DFT results

formula & space group & functional & result \\
\hline
Ba3MgTaNbO9 & #156 & r²SCAN & elastic constant C11 270 GPa; elastic constant C12 84.5 GPa; elastic constant C13 74.7 GPa; elastic constant C33 283 GPa; elastic constant C44 80.2 GPa; elastic constant C14 13.4 GPa \\
LaScGe2O7 & #5 & r²SCAN & elastic constant C11 259 GPa; elastic constant C12 83.3 GPa; elastic constant C13 105 GPa; elastic constant C22 153 GPa; elastic constant C23 104 GPa; elastic constant C33 184 GPa \\
YScAsSe & #160 & r²SCAN & elastic constant C11 142 GPa; elastic constant C12 46.4 GPa; elastic constant C13 49.3 GPa; elastic constant C33 170 GPa; elastic constant C44 56.7 GPa; elastic constant C14 -5.7 GPa \\
Ba2AgZn3Sn4 & #115 & r²SCAN & elastic constant C11 76.8 GPa; elastic constant C12 35.5 GPa; elastic constant C13 38.5 GPa; elastic constant C33 83.2 GPa; elastic constant C44 26.8 GPa; elastic constant C66 28.8 GPa \\
CrPSe4 & C2/m & r2SCAN+rVV10 & elastic constant C46 0.5 GPa \\
La2Zn2O5 & Pnma & r²SCAN & elastic constant C11 153 GPa; elastic constant C12 94.2 GPa; elastic constant C13 95.5 GPa; elastic constant C22 193 GPa; elastic constant C23 110 GPa; elastic constant C33 180 GPa \\
SrAg2SiS4 & #23 & r²SCAN & elastic constant C44 21.8 GPa; elastic constant C55 21.5 GPa; elastic constant C66 21.0 GPa \\
LaIr4Ge2 & #136 & r²SCAN & elastic constant C11 275 GPa; elastic constant C12 187 GPa; elastic constant C13 136 GPa; elastic constant C33 373 GPa; elastic constant C44 72.1 GPa; elastic constant C66 147 GPa \\
ScTaP2 & R3m & r²SCAN & elastic constant C11 248 GPa; elastic constant C12 80.5 GPa; elastic constant C13 101 GPa; elastic constant C33 259 GPa; elastic constant C44 118 GPa; elastic constant C14 -20.8 GPa \\
LaCuAlSi2 & #119 & r²SCAN & elastic constant C11 179 GPa; elastic constant C12 49.5 GPa; elastic constant C13 70.7 GPa; elastic constant C33 136 GPa; elastic constant C44 39.0 GPa; elastic constant C66 56.3 GPa \\
Sc2Pt2Al3Si & #8 & r²SCAN & elastic constant C44 103 GPa; elastic constant C55 76.8 GPa; elastic constant C66 65.1 GPa; elastic constant C15 1.2 GPa; elastic constant C25 4.1 GPa; elastic constant C35 6.0 GPa \\
Sc8O3N5 & #166 & r²SCAN & elastic constant C11 412 GPa; elastic constant C12 102 GPa; elastic constant C13 104 GPa; elastic constant C33 399 GPa; elastic constant C44 153 GPa; elastic constant C14 -2.4 GPa \\
BaNbTeO6 & #163 & r²SCAN & elastic constant C11 189 GPa; elastic constant C12 124 GPa; elastic constant C13 42.1 GPa; elastic constant C33 85.1 GPa; elastic constant C44 28.0 GPa; elastic constant C15 13.1 GPa \\
Y3ZrO6 & R-3 & r²SCAN & elastic constant C15 13.4 GPa \\
RhPd2PtSn2 & #26 & r²SCAN & elastic constant C44 32.7 GPa; elastic constant C55 55.6 GPa; elastic constant C66 45.8 GPa \\
ordered Hf0.875Zr0.125O2 & #2 & r²SCAN & elastic constant C44 126 GPa; elastic constant C55 121 GPa; elastic constant C66 107 GPa; elastic constant C14 -0.7 GPa; elastic constant C15 -32.2 GPa; elastic constant C16 18.3 GPa \\
LaMgPtAl & #36 & r²SCAN & elastic constant C44 38.1 GPa; elastic constant C55 60.6 GPa; elastic constant C66 31.0 GPa \\
BaCa(HPO4)2 & #14 & r²SCAN & elastic constant C44 34.0 GPa; elastic constant C55 29.3 GPa; elastic constant C66 33.9 GPa; elastic constant C15 -8.0 GPa; elastic constant C25 2.2 GPa; elastic constant C35 1.5 GPa \\
Lu2GeO5 & C2/c & r²SCAN & elastic constant C11 228 GPa; elastic constant C12 77.1 GPa; elastic constant C13 81.3 GPa; elastic constant C22 189 GPa; elastic constant C23 17.3 GPa; elastic constant C33 117 GPa \\
CaY2Zr3N6 & C2/m & r²SCAN & elastic constant C46 -2.0 GPa \\
Pt6InGa & P4/mmm & r²SCAN & elastic constant C11 294 GPa; elastic constant C12 199 GPa; elastic constant C13 192 GPa; elastic constant C33 302 GPa; elastic constant C44 87.8 GPa; elastic constant C66 88.9 GPa \\
YB2C2 & I4/mcm & r²SCAN & elastic constant C11 513 GPa; elastic constant C12 225 GPa; elastic constant C13 35.1 GPa; elastic constant C33 237 GPa; elastic constant C44 81.7 GPa; elastic constant C66 179 GPa \\
YWB3 & #11 & r²SCAN & elastic constant C44 195 GPa; elastic constant C55 154 GPa; elastic constant C66 173 GPa; elastic constant C15 -13.8 GPa; elastic constant C25 1.1 GPa; elastic constant C35 39.3 GPa \\
Ba2CaPd3O6 & #69 & r²SCAN & elastic constant C44 10.1 GPa; elastic constant C55 27.1 GPa; elastic constant C66 17.6 GPa \\